According to PBEsol, trigonal Ge5Si (P3m1) ((0001) biaxial strain, ε = -2%) has a volume of 21.7 Å³ per atom.

According to PBE+U, cubic YFe3Ni4O12 (Im-3) has a net moment of 0.25 μB per atom.

At the rev-vdW-DF2 level, trigonal Ge2TiSbTe5 (P3m1) (uniaxial [11-20] strain of -3%, laterally clamped) shows a net moment of 0.10 μB per atom.

According to LDA, Ge3N4 (P31c) (+4.5% biaxial strain in the (0001) plane, other dimensions held) (remark: doubtful) has a hole mass (harmonic mean over directions) of 1.324 m_e and an energy relative to the unstrained cell of 62.60 meV/atom.